Calculated properties

At the DFT-PBE level, a bismuth atom occupying a tin lattice site in rhombohedral K2Sn2O3 (site fraction 1/8) shows a maximum local spin moment of 0.171 μ_B. At the DFT-PBE level, a (100) slab of CeNi2SiGe (I4mm) (t_film = 6.1 Å) (remark: doubtful) shows a DOS near E_F (about ±0.2 eV) of 1.962 states/eV per atom. At the PBE+D3(BJ) level, an antimony atom occupying a tin lattice site (site 3 of 3) in Sn3S2Se4 (P3m1) (site fraction 1/12) shows a unit cell dimension a of 3.780 Å, a c of 17.89 Å, an average distance from the dopant site to its 6 nearest neighbors of 2.751 Å and a volume change per atom of -0.230 %. According to HSE06@PBE, A-type La2O3 has a theoretical direct gap E_g,dir of 5.826 eV. Measurements on La2O3 (C-form, Ia-3) find an optical gap of 5.6 eV (film, onset of strong absorption, UV absorption edge). At the DFT-PBEsol level, a (11-20) slab of MgCd2SeTe2 (P3m1) (t_film = 8.9 Å) shows a surface energy of 0.3 J/m2. At the DFT-PBEsol level, a (10-10) surface slab of ZnO (thickness of about 8 Å, with substitution of the outermost O by Te) shows a DOS near E_F (about ±0.2 eV) of 0.163 states/eV per atom. At the DFT (LDA) level, a neutral arsenic-site vacancy (site 7 of 7) in Ga4Al3As7 (Cm) (28-site supercell) shows a theoretical maximum gap around the Fermi energy of 0.310 eV and a theoretical occupied-unoccupied gap of 0.000 eV. At the DFT (LDA) level, a (001) surface slab of Mg2ZnO3 (~9 Å thick ({110} of the parent cubic lattice), outermost Mg replaced by Cd) shows an E_vac − E_VBM of 4.8 eV.